Calculated properties

compound & space group & theory & theoretical band gap E$_g$ [eV] \\
\hline
stannite Ag$_2$ZnSnTe$_4$ & - & HSE06 hybrid DFT & 0.42 \\
C5H18CeClO10 & P-1 & HSE06 hybrid DFT & 4.47 \\